Simulation summary

AuNiPdSn [P3m1], +2.4% biaxial strain in the (11-20) plane by GGA-PBEsol -> average DOS within approximately ±0.2 eV of the Fermi level 0.503 states/eV per atom, Fermi-surface average of v$_F$ 4.712 10⁵ m/s, E$_{strain}$ 4.207 meV atom⁻¹, mean in-plane normal stress in the tension-positive convention 1.548 GPa
SiTi [I-4m2, #119] by optB86b-vdW -> average DOS within approximately ±0.2 eV of the Fermi level 0.401 states/eV per atom, Fermi-surface average of v$_F$ 3.999 10⁵ m/s
PtVTe$_4$ [P2/m, #10] by LDA -> net magnetic moment μ 0.24 μB/atom
InCuNi [P6$_3$/mmc, #194] by r²SCAN -> calculated band gap 0.00 eV
ZnMg$_2$O$_3$ [P-6m2, #187] by r²SCAN -> density 4.041 g/cm³, mean distance to the closest neighbouring atom 2.007 angstrom, lattice parameter a 3.475 angstrom, lattice parameter c 12.73 angstrom
matlockite (PbFCl) by GGA-PBEsol (remark: doubtful) -> m$_h$* (harmonic average over directions) 0.907 m0
L12 Ni$_3$Pt [Pm-3m, #221] by r²SCAN -> average DOS within approximately ±0.2 eV of the Fermi level 1.242 states/eV per atom, Fermi-surface average of v$_F$ 2.932 10⁵ m/s, degree of spin polarisation around E$_F$ -75.34 %, highest spin magnetic moment among all atomic sites 0.854 Bohr magnetons
ZrGeC$_2$ [P6$_3$mc, #186], at p = 6 GPa by GGA-PBE -> calculated band gap 1.06 eV
Mg$_2$HgS$_3$ [P6$_3$mc, #186] by MACE-MPA-0 (machine-learned potential) -> E$_f$ -0.98 eV per atom
Cd6S3Se2Te [P31m], +1.5% uniaxial strain along [1-100] by GGA-PBE -> E$_{strain}$ 0.742 meV atom⁻¹, uniaxial stress (tension positive) 0.631 GPa
Al$_3$GaZn$_6$O$_{12}$ [Cm, #8], ε_[001] = +2%, uniaxial by GGA-PBE -> calculated lowest direct bandgap 1.440 eV
L12 PtFe3 [Pm-3m] by GGA-PBE -> density 11.55 g/cm³, mean distance to the closest neighbouring atom 2.642 angstrom, lattice parameter a 3.736 angstrom, average Fe-site bond length (12 nearest neighbors) 2.642 angstrom [observed: a = 3.73 Å (L1_2 cubic)]